Computed values

monoclinic Cu2 Ga1 Ni3 in No. 12 by HSE (remark: doubtful) -> electronic density of states near the Fermi level (within about 0.4 eV) 0.276 states/eV per atom
rhombohedral Bi2 Pb1 S4 in No. 166, neutral bismuth vacancy, 28-atom supercell by optB88-vdW -> calculated maximum gap around the Fermi energy 0.919 eV, calculated energy gap between occupied and unoccupied states 0.000 eV
Nb3Pd2Al3 in P-62m by HSE -> calculated band-gap energy 0.00 eV
rhombohedral bismuth iron oxide in No. 161, rhenium at the iron position, 1 of 8 replaced by WC (remark: doubtful: it includes the strain energy of another functional's geometry) -> substitutional energy 0.88 eV
monoclinic Ag5 Al7 Y1 in No. 5, cadmium at the aluminum position (next to 6 Ag, 7 Al and 1 Y), 1 of 14 replaced by PET-OMAD-S (machine-learned potential) -> substitutional energy 0.12 eV
tetragonal Fr2 H2 Pt1 in No. 139 by r2SCAN+SOC -> calculated E_g (direct) 1.295 eV
tetragonal Au7 Ba2 Sn1 in No. 115 by GGA-PBEsol -> electronic density of states near the Fermi level (within about 0.4 eV) 0.370 states/eV per atom
orthorhombic Cr1 N3 Zr2 in No. 71, (010) facet, 6.7 Å thick film by PBEsol+DMFT -> largest long-lived d-shell local moment in the paramagnetic state 3.294 μB, largest instantaneous d-shell moment m_inst 3.508 μB
PtNi2CuAl4 in P4mm by GGA-PBEsol -> lowest optical-branch frequency at the BZ center (negative for an imaginary mode) 74.08 cm^-1
PtNi3 in R-3m, (11-20) surface, 7.8 Å film by HSE -> calculated band-gap energy 0.00 eV
Hf2TiS5Se in Cm, sheet, 2 layers by DFT-LDA -> ionization energy 6.12 eV
monoclinic Au3 Cu8 in No. 12, neutral copper vacancy (site 3 of 4), 33-atom supercell, Au-rich conditions by HSE (remark: doubtful: it includes the strain energy of another functional's geometry) -> formation energy E_f 0.75 eV
rhombohedral Cu6 Zn1 in No. 148, cadmium at the zinc position, 1 of 4 replaced by DFT-LDA (remark: doubtful: it includes the strain energy of another functional's geometry) -> substitutional energy 0.83 eV
CsCl-type potassium fluoride, sulfur at the fluorine position, 1 of 16 replaced by GGA-PBEsol -> total magnetic moment per cell 0.999 μB, highest spin magnetic moment among all atomic sites 0.481 μB
triclinic Ca1 Pd1 Zn11 in No. 2, copper at the zinc position (next to 1 Ca, 1 Pd and 12 Zn), 1 of 22 replaced by r²SCAN -> lattice constant a 5.094 angstrom, lattice constant b 6.697 angstrom, lattice parameter c 6.781 angstrom, average distance from the dopant site to its 14 nearest neighbors 2.849 angstrom, change in average atomic volume -0.709 %
Sn3Si5 in I-42m by HSE -> calculated maximum gap around the Fermi energy 1.048 eV, calculated energy gap between occupied and unoccupied states 1.048 eV
CsHgTlCl6 in P312, Ga substituting for Tl, 1 in 6 by HISS -> calculated maximum gap around the Fermi energy 3.811 eV, calculated energy gap between occupied and unoccupied states 3.811 eV
trigonal As1 Lu1 Pd1 in No. 157, gold at the palladium position, 1 of 9 replaced by HSE -> calculated energy gap between occupied and unoccupied states 0.000 eV
monoclinic Ca2 Cu2 Si1 in No. 15, (010) facet, 11.0 Å thick film by HSE -> vacuum work function 3.14 eV
Na2SrPbCl6 in R3, neutral H interstitial, 40-atom cell by GGA-PBEsol -> calculated maximum gap around the Fermi energy 3.395 eV, calculated energy gap between occupied and unoccupied states 0.689 eV
tetragonal Se1 Ta2 in No. 129 by HSE06+D3(BJ) -> electronic density of states near the Fermi level (within about 0.4 eV) 0.385 states/eV per atom
monoclinic Ni5 S8 in No. 12 by r2SCAN+rVV10 (remark: doubtful: it includes the strain energy of another functional's geometry) -> formation energy from the elements -0.45 eV per atom
rhombohedral Al10 Mo1 Ni1 in No. 148, iron at the nickel position, 1 of 4 replaced by r²SCAN -> electronic density of states near the Fermi level (within about 0.4 eV) 0.462 states/eV per atom
GeSi8C in R3m by r²SCAN (remark: doubtful: it includes the strain energy of another functional's geometry) -> formation energy from the elements 0.20 eV per atom
rhombohedral Cd7 Hg1 S7 Se1 in No. 160, neutral selenium-on-sulfur antisite defect (site 6 of 7), relative to the pure elements, supercell of 48 atoms by r2SCAN+SOC (remark: doubtful: it includes the strain energy of another functional's geometry) -> formation energy E_f 0.15 eV
rhombohedral barium metatitanate in No. 160, germanium at the oxygen position, 1 of 21 replaced by r²SCAN -> substitutional energy 9.69 eV
tetragonal Cu1 Pd2 Sn1 in No. 123, gallium at the tin position, 1 of 8 replaced by r2SCAN+SOC -> electronic density of states near the Fermi level (within about 0.4 eV) 0.427 states/eV per atom
tetragonal Cs2 I5 S1 Ta1 in No. 107, phosphorus at the sulfur position, 1 of 4 replaced by DD-RSH-CAM -> total magnetic moment per cell 1 μB, highest spin magnetic moment among all atomic sites 0.286 μB
cubic Sn1 Ti3 in No. 221, zinc at the tin position, 1 of 8 replaced by r²SCAN -> electronic density of states near the Fermi level (within about 0.4 eV) 1.321 states/eV per atom
tetragonal Cs2 Sn1 Te4 Zn1 in No. 121, (100) facet, 13.5 Å thick film by r2SCAN+SOC -> ionization energy 5.13 eV
orthorhombic zinc silicon nitride in No. 33, bromine at the nitrogen position (site 1 of 2), doped with 12.5% bromine by r²SCAN (remark: doubtful: the cells may differ in a second way, such as a distortion that only some of them made, so their differences needn't come from the stated change) -> calculated maximum gap around the Fermi energy 1.626 eV, calculated energy gap between occupied and unoccupied states 1.217 eV
Li3AgF4 in Pm-3m by GGA-PBEsol (remark: doubtful) -> hole effective mass m_h* harmonically averaged over directions 1.043 m0